Computed values

We ran HSE on MnCdTeO$_{6}$ (P$\bar{3}$1c) and found that its calculated least direct gap is 3.87 eV and its calculated band gap with spin-orbit coupling is 3.80 eV. When ErTbTl$_{2}$Se$_{4}$ (P2/m) is calculated with r2SCAN+rVV10 (remark: 4f levels left out), the calculated least direct gap is 1.49 eV, the calculated band gap with spin-orbit coupling is 1.28 eV and the calculated least direct gap with spin-orbit coupling is 1.44 eV. We ran HSE on NpNa$_{4}$O$_{5}$ (I4/m) and found that its calculated least direct gap is 4.19 eV. When BiLiSe$_{2}$ (R$\bar{3}$m) is calculated with HSE, the calculated least direct gap is 1.57 eV, the calculated band gap with spin-orbit coupling is 0.84 eV and the calculated least direct gap with spin-orbit coupling is 0.84 eV. We ran HSE on FeAgLiBr$_{5}$ (C2/c) and found that its calculated least direct gap is 2.55 eV. When K2LiUTe4 (P2/m) is calculated with r2SCAN+rVV10, the calculated least direct gap is 0.54 eV and the calculated band gap with spin-orbit coupling is 0.43 eV. When CeLi$_{8}$O$_{6}$ (R$\bar{3}$) is calculated with HSE, the calculated least direct gap is 4.59 eV and the calculated band gap with spin-orbit coupling is 4.52 eV. We ran HSE on EuCa$_{2}$NaF$_{8}$ (I4/mmm) and found that its calculated least direct gap is 5.35 eV. We ran GW (G0W0 from r2SCAN) on MgFeC$_{2}$O$_{6}$ (P$\bar{1}$) and found that its calculated least direct gap is 4.41 eV, its calculated band gap with spin-orbit coupling is 4.41 eV, its quasiparticle weight at valence top is 0.72 and its quasiparticle weight at conduction bottom is 0.73. When Ca$_{4}$GeBr$_{4}$ (C2/m) is calculated with HSE, the calculated least direct gap is 1.09 eV and the calculated band gap with spin-orbit coupling is 0.98 eV. When VInTl$_{2}$Br$_{6}$ (P$\bar{1}$) is calculated with HSE, the calculated least direct gap is 1.51 eV and the calculated band gap with spin-orbit coupling is 1.49 eV. We ran HSE on CoKRbCl$_{4}$ (P2$_{1}$/m) and found that its calculated least direct gap is 4.72 eV. When EuCsPSe$_{4}$ (P2$_{1}$/m) is calculated with r2SCAN+rVV10, the calculated least direct gap is 0.09 eV. We ran r²SCAN on Cu$_{2}$LiK$_{3}$F$_{9}$ (P$\bar{3}$m1) and found that its calculated least direct gap is 0.68 eV. When PdSe$_{6}$Cl$_{2}$ (P2$_{1}$/c) is calculated with HSE, the calculated least direct gap is 1.94 eV and the calculated band gap with spin-orbit coupling is 1.90 eV. When Ac6NpO12 (R-3) is calculated with r²SCAN, the calculated least direct gap is 2.24 eV and the calculated band gap with spin-orbit coupling is 1.88 eV. We ran HSE on inverse trirutile Mn$_{2}$TeO$_{6}$ (P4$_{2}$/mnm) and found that its calculated least direct gap is 2.51 eV and its calculated band gap with spin-orbit coupling is 2.50 eV. When MnS6F2 (C2/m) is calculated with HSE, the calculated least direct gap is 2.68 eV. When Rb2KUBr8 (P2/m) is calculated with HSE, the calculated least direct gap is 1.27 eV. We ran r²SCAN on Cs$_{3}$TlSe$_{2}$O$_{6}$ (P$\bar{3}$m1) and found that its calculated least direct gap is 3.31 eV and its calculated band gap with spin-orbit coupling is 2.85 eV. We ran HSE on AgK$_{3}$F$_{4}$ (I4/mmm) and found that its calculated least direct gap is 4.97 eV and its calculated band gap with spin-orbit coupling is 4.34 eV. When KRu$_{2}$P$_{4}$O$_{14}$ (P$\bar{1}$) is calculated with HSE, the calculated least direct gap is 0.50 eV. When Rb$_{3}$Ge$_{2}$Br$_{7}$ (P2$_{1}$/c) is calculated with HSE, the calculated least direct gap is 3.69 eV and the calculated band gap with spin-orbit coupling is 3.58 eV. We ran HSE on KMgInCl6 (P-31c) and found that its calculated least direct gap is 5.40 eV and its calculated band gap with spin-orbit coupling is 5.39 eV. When UHBr2 (R3m) is calculated with HSE, the calculated least direct gap is 2.23 eV. When GaFeBi$_{2}$O$_{6}$ (Cm) is calculated with r2SCAN+U, the calculated least direct gap is 2.47 eV and the calculated band gap with spin-orbit coupling is 2.20 eV. We ran GW (G0W0 from r2SCAN) on Ba2HfS4 (I4/mmm) and found that its calculated least direct gap is 2.27 eV, its quasiparticle weight at valence top is 0.75, its quasiparticle weight at conduction bottom is 0.79, its calculated band gap with spin-orbit coupling is 2.08 eV and its calculated least direct gap with spin-orbit coupling is 2.20 eV. When AuRbP (Cmce) is calculated with HSE, the calculated least direct gap is 1.82 eV, the calculated band gap with spin-orbit coupling is 1.24 eV and the calculated least direct gap with spin-orbit coupling is 1.83 eV. When RhNiKS$_{3}$ (P2$_{1}$/m) is calculated with HSE, the calculated least direct gap is 2.08 eV. We ran HSE on NpCdK$_{2}$S$_{4}$ (P2/m) and found that its calculated least direct gap is 2.43 eV. We ran HSE on Y$_{3}$GdO$_{6}$ (C2) and found that its calculated least direct gap is 5.52 eV. We ran HSE on NpB$_{3}$F$_{12}$ (P6$_{3}$/m) and found that its calculated least direct gap is 4.25 eV.